[HSE06 on r²SCAN geometries] a-InGaZnO4, O atom (bonded to 1 In, 1 Ga and 2 Zn; 2.85 Å from the defect) at an O vacancy (charge 0; the missing O was bonded to 2 Ga and 1 Zn; nearest metals Ga at 1.4 Å, Ga at 1.5 Å, Zn at 2.8 Å, In at 2.9 Å and In at 3.4 Å) (remark: such values missed their lab check; a learned potential made the glass; includes a lasting rearrangement of the glass): oxygen-17 quadrupolar coupling C_Q = -2.54 MHz